First-principles data

According to HSE06+SOC, holes in BiGaO3 (P4mm) has a Seebeck coefficient at 900 K and a carrier concentration of 1e+18 cm⁻³ of 705 μV/K, a Seebeck coefficient at 900 K and a carrier concentration of 1e+19 cm⁻³ of 507 μV/K, a Seebeck coefficient at 900 K and a carrier concentration of 1e+20 cm⁻³ of 312 μV/K and a Seebeck coefficient at 900 K and a carrier concentration of 1e+21 cm⁻³ of 139 μV/K.